[DFT-LDA] Si2Se, S dopant on a Se site in a sheet, on 1 of 16 sublattice sites (remark: doubtful: it includes the strain energy of another functional's geometry): substitution energy = -0.42 eV
[r²SCAN] Au5CuBi in P4/mmm, Zn dopant on a Cu site, on 1 of 4 sublattice sites: lattice parameter along the a axis = 3.987 Å, cell length c = 8.659 Å, mean distance between the dopant and its 12 nearest neighbours = 2.849 Å, ΔV_atom/V_atom = 0.466 %
[WC] ZrRhAs in F-43m, (1 1 0) surface plane, 10.7 Å thick film: ionization energy = 3.73 eV
[HSE] SrCoO6At in P312: calculated electronic band gap = 2.69 eV